Within r2SCAN, rhombohedral CuInTi₄Se₈ (copper indium titanium selenide) [R3m, no. 160] is found to have a B0 of 74 GPa.
triclinic Ca₂CrN₃ (calcium chromium nitride) [P1̄, no. 2] was studied in r2SCAN, where its B0 equals 110 GPa.
monoclinic HgKSbS₃ [C2/c, no. 15] was studied in r²SCAN+rVV10, where its B0 equals 22 GPa.
Within r²SCAN+rVV10, C6H4MoN6O8Zn2 [I-42m] is found to have a B0 of 7 GPa.